DFT results

Ga3Al3P5Sb in Cm, neutral P vacancy (site 2 of 5), 36-atom cell, from the pure elements by HSE06 (remark: doubtful: it includes the strain energy of another functional's geometry) => formation energy 4.42 eV
hexagonal CaGe$_{3}$V in P6$_{3}$/mmc, hexagonal by r²SCAN+D3(BJ)-ATM => volume 18.4 Å³ per atom
trigonal C$_{2}$Hf$_{3}$MoSi$_{2}$ in P3m1, trigonal, neutral Mo on the Hf site (MoHf) (site 3 of 3), 32-atom cell, from the pure elements by r2SCAN => formation energy 1.60 eV
triclinic In$_{2}$S$_{2}$SeSi in P-1, triclinic by SCAN => theoretical smallest direct gap 1.837 eV
tetragonal GaHg$_{2}$V in P4/mmm, tetragonal by PET-OMat-S (machine-learned potential) => bulk modulus 58 GPa
rhombohedral HHfITe in R3m, rhombohedral by LDA => theoretical widest gap near the Fermi level 1.306 eV, theoretical gap between filled and empty levels 1.306 eV
rhombohedral Ir$_{3}$RhSr$_{2}$ in R-3m, rhombohedral by PBEsol+U => density of states within about 0.4 eV of the Fermi level 1.032 states/eV per atom
monoclinic C$_{2}$Ge$_{16}$PbSi in Pm, monoclinic by PET-MAD-S 1.6 (machine-learned potential) => bulk modulus 69 GPa